DFT results

Compound; Symmetry; Functional; Result
KCrGeSe3; P2_1/m; r2SCAN + spin-orbit coupling; "magnetic anisotropy energy density 0.025 MJ/m³; MAE 0.023 meV per magnetic atom; spin magnetisation 0.23 T"
CsCuNpTe3; Cmcm; r2SCAN+rVV10; spacing between the uppermost valence band and the next one of like spin 0.01 eV